Calculated properties

r2SCANh gives monoclinic Mg$_3$WO$_6$ [P2$_1$/c] a volume per atom of 10.1 Å³/atom.
revTPSS predicts that Na2SrTi3Se6 [C2/m] has a volume per atom of 21.9 Å³/atom.